Simulation summary

r2SCAN predicts that LiNaS [P6_3/mmc] has a bulk modulus B of 34 GPa.